1. Cs$_2$NaAlF$_6$ (space group Fm$\bar{3}$m), V$_{Al}^{0}$, 40-atom cell, from the pure elements: LDA (remark: doubtful: it includes the strain energy of another functional's geometry) defect formation enthalpy ΔH$_f$ 17.80 eV